Calculated properties

SevenNet-l3i5 (machine-learned potential) predicts that PtCdPb (P-43m) has an incompressibility of 68 GPa. LAK gives C11b WSi2 (-2.4% [110] uniaxial strain) a DOS near EF (about ±0.2 eV) of 0.067 states/eV per atom. GGA-PBE gives CsCl-type LiAg (remark: without LO-TO splitting) a maximum zone-center phonon frequency (no LO-TO splitting) of 312 cm⁻¹. GGA-PBEsol predicts that Ga4P2AsSb (I-4, #82) has a formation energy per atom of -0.28 eV/atom. HSE06@PBE gives a sheet of Pt3TeSSe4 (+0.8% uniaxial strain along a shortest lattice vector) (remark: doubtful) an IP of 6.08 eV. PBEsol+D3(BJ) predicts that GaInS2 (R3m, #160) has a computed Eg^dir of 0.968 eV. PBE+D3(BJ) predicts that SbNbCl8 (C2/m, #12) (0.5 GPa) has a longest Nb bond length in the first coordination shell of 2.538 angstrom and a volume change of -3.169 %. GGA-PBEsol predicts that a nanosheet of Nb2Ta2OSe7 (remark: doubtful) has a work function φ of 4.80 eV. HSEsol gives tetragonal PbTiO3 (P4mm) (+1.2% uniaxial strain along [100]) a computed band-gap energy of 3.13 eV. In experiments on unstrained ZnGeP2 (chalcopyrite, I-42d), a = 5.46, c = 10.71 Å (298 K) and the density is 4.17 g/cm³. r²SCAN predicts that chalcopyrite ZnGeP2 (I-42d, #122) (-1% isotropic strain within the (001) plane) has a unit-cell parameter a of 5.388 angstrom, a c lattice constant of 10.82 angstrom, a theoretical density of 4.228 g cm⁻³, an average distance from each atom to its closest neighbor of 2.331 angstrom, a shortest center-to-vertex distance in the P coordination polyhedron of 2.325 angstrom and a longest P bond length in the first coordination shell of 2.347 angstrom. MACE-MPA-0 (machine-learned potential) predicts that Fe3Mn (Pm-3m, #221) (+0.5% isotropic strain within the (001) plane) has a strain energy of 0.325 meV per atom and an average in-plane stress (σxx + σyy)/2 (tensile > 0) of 0.936 GPa. WC predicts that Cu3VTi2 (P3m1, #156) (8 GPa) has a DOS near EF (about ±0.2 eV) of 0.811 states/eV per atom.